crystal, space group, system, method, remark, result
TiHCl3 adsorbed on the Al-terminated Al3Ti(110) surface, -, -, optB88-vdW//rev-vdW-DF2, the same calculation in rev-vdW-DF2 missed its lab check, "energy of formation from Ti(s), HCl(g) and H2(g) -6.09 eV"
H2O2-mediated oxidation of the SiGe model compound SiH(GeH3)F–H at the Si–H bond in water, -, "explicit solvation by 3 extra waters, 1 molar etchant, oxidation in more than one elementary step", r²SCAN-D4/SMD//B3LYP-D4, this method missed its lab check; the change with temperature is unreliable, common logarithm of the transition-state theory (TST) rate per bond per second in 1 molar etchant at 80 °C 2.5
amorphous HfO2 with 6.7 OH per nm², -, "reaction O-H* + Hf(MeCp)2Me(OMe) → O-Hf(MeCp)2(OMe)* + CH4 (Hf(MeCp)2Me(OMe) = methoxo(methyl)bis(methylcyclopentadienyl)hafnium) at a full inhibitor layer of (dimethylamino)trimethylsilane (bound by SiMe3(NMe2) + H* → SiC3H9* + C2H7N; 2.5 per nm²), less one molecule per cell,, 1.19 nm² cell", HSE06-D3(BJ)//r²SCAN+rVV10, not checked against measurements; a spectator ligand has slipped on or left its metal; one patch of a glass that a learned potential made, "reaction energy with the products still adsorbed, referenced to the separated reactants -1.52 eV"
"F⁻ formation from gaseous CHF2Br by electron-induced ion-pair dissociation, leaving CHFBr⁺", -, -, CCSD(T)//ωB97X-D3(BJ), not checked against measurements, thermochemical threshold Eth(0 K) 9.97 eV
dissociative ionization of gaseous IrH2Cl into IrH2 + Cl⁺ + 2 e⁻ by electron impact, -, -, B2GP-PLYP-D3(BJ)//ωB97X-D3(BJ), not checked against measurements, thermochemical threshold Eth(0 K) 16.30 eV
bulk ZnO, P63mc, etch reaction ZnO(s) + 2 HCOOH(g) → Zn(HCOO)2(g) + H2O(g), RPBE//r²SCAN+rVV10, only r2SCAN+rVV10 has a lab check's verdict, net reaction energy per atom removed 0.20 eV
the gas-phase dissociative ionization e⁻ + n-C3F7OCH3 → CH3OCF2CFCF3 + F⁺ + 2 e⁻, -, parent molecule: heptafluoropropyl methyl ether, B2GP-PLYP-D3(BJ)//ωB97X-D3(BJ), this method's mean absolute error is over its lab check's limit, thermochemical threshold Eth(0 K) 22.26 eV
Mg1 O1, -, "Ti–B defect pair (Ti_Mg–B_Mg), charge +2, C1 but nearly Cs symmetry, local vibrational mode: the highest of 4", PBEsol at r²SCAN's lattice, "its lab check passed, but had no case like this", vibrational frequency in the harmonic approximation 1144 cm-1
C replacing N at the 180° (10-10) DW in wurtzite-phase AlN, -, "zigzag IDB*, εxx = εyy = -2% with z along the polar axis, charge q = -1, 1 defect per 92 Å² of domain wall", PBEsol on r²SCAN+rVV10 geometries, "not checked against measurements; uncorrected for its images' field, which can attract the wall", defect–domain-wall binding energy (positive = attractive) 0.029 eV; magnitude of the defect energy difference between the two domains 0.000 eV
otherwise H-terminated Si(001)-(2×1) with rebonded SB steps, -, "reaction NH3(g) → NH2* + H* (dissociative adsorption) at two neighbouring rebonded atoms at a step's foot (bare Si and bare Si), surface cell area 4.73 nm²", RPBE//r²SCAN+rVV10, r2SCAN+rVV10 missed its lab check on barriers, forward reaction barrier from the adsorbed state 0.39 eV; transition state energy with respect to the isolated reactants -0.62 eV; reverse activation energy 1.50 eV
reaction BFI(g) → BI(g) + F(g), -, -, r²SCAN-D4//ωB97X-D3(BJ), not checked against measurements, bond dissociation energy at 0 K 5.99 eV
reaction Hhfac* → hfac* + H* on Rh(111), -, "Hhfac: hexafluoroacetylacetone (enol), hfac: hexafluoroacetylacetonate", optB88-vdW//rev-vdW-DF2, not checked against measurements, reaction energy with each species adsorbed separately -0.06 eV
reaction MoOCl4(g) + 7/2 SiH2I2(g) → MoSi2(s) + 5/6 SiCl4(g) + 2/3 SiClI3(g) + H2O(g) + 5 HI(g), -, -, ωB97M(2) with measured sublimation enthalpies and rev-vdW-DF2's formation energy of the solid, the same calculation in ωB97M-V missed its lab check, reaction enthalpy at 298 K -2.04 eV
Ir, "Fm-3m, cubic", Ir-site Au at the (111) ISF, r²SCAN, -, "Q_Bader(Au), site nearest the fault plane -0.12 e; distance between gold and its closest atom, for Au on the site nearest the fault plane 2.762 Å; Bader charge on Au in the bulk-like region far from the fault -0.12 e; dNN(Au) far from the fault 2.76 Å; ΔV_rel at a site remote from the fault plane 2.9 Å^3"
gas-phase dissociation GeH(OMe)3 → Ge(OMe)3 + H, -, -, PBE0-D3(BJ)//ωB97X-D3(BJ), not checked against measurements, bond dissociation energy at 0 K 3.32 eV
Si3 Ti5, "P6_3/mcm, hexagonal", migration of the W interstitial, r²SCAN, not checked against measurements, "migration barrier Em (∥ [001]) 0.90 eV; migration barrier in all three dimensions 2.90 eV; transition-state solution energy of W, highest saddle, vs. elemental bulk W 4.05 eV; energy of the true interstitial relative to the lowest-energy configuration, in which it occupies a host site 0.31 eV; activation energy for migration as a true interstitial, with no stop on a host atom's site 0.59 eV"